Calculated properties

InAlP2 (P-4m2) with Si on 12.5% of the In sites (1.4×10²¹ cm⁻³) (ordered alloy, periodic array of neutral dopants, at the undoped r2SCAN lattice, site symmetry -42m) was studied in DFT-r2SCAN (remark: not checked against measurements), where its average first-shell distance around silicon equals 2.318 Å, its displacement of the Si atom from its ideal lattice site equals 0.00 Å and its average nearest-neighbor distance of the replaced atom in the undoped crystal equals 2.538 Å.